Task: estimate the r²SCAN+SOC result for monoclinic La3Y3Bi3Te2Se in #8 (at 3 GPa).
Answer: density of states within about 0.4 eV of the Fermi energy 0.448 states/eV per atom

Q: What does DFT-PBEsol give for orthorhombic NbV3Ni8 in #71?
A: The density of states within about 0.4 eV of the Fermi energy is 0.762 states/eV per atom.

Q: What does DFT-PBEsol give for hexagonal MoVN2 in #174?
A: The density of states within about 0.4 eV of the Fermi energy is 0.453 states/eV per atom, the Hill-averaged shear modulus GH is 246.9 GPa, the Young's modulus (Voigt–Reuss–Hill average) is 605.8 GPa, the elastic constant C11 is 688.0 GPa, the elastic constant C12 is 178.3 GPa and the elastic constant C13 is 184.3 GPa.

Task: estimate the SCAN result for trigonal TiW3S5Te3 in #156.
Answer: density of states within about 0.4 eV of the Fermi energy 0.258 states/eV per atom

Q: What does vdW-DF-cx give for Cd2RuZn3 in R-3m?
A: The density of states within about 0.4 eV of the Fermi energy is 0.399 states/eV per atom.

Task: estimate the DFT-r2SCAN result for Nb10CoIr in C2/m.
Answer: density of states within about 0.4 eV of the Fermi energy 0.866 states/eV per atom and highest zone-center phonon frequency of the computed cell 252.4 1/cm

Task: estimate the DFT-r2SCAN result for rhombohedral Pt3Sn2Pb in #155.
Answer: density of states within about 0.4 eV of the Fermi energy 0.383 states/eV per atom

Task: estimate the DFT-HSE06 result for tetragonal HfV2InC in #123.
Answer: density of states within about 0.4 eV of the Fermi energy 0.530 states/eV per atom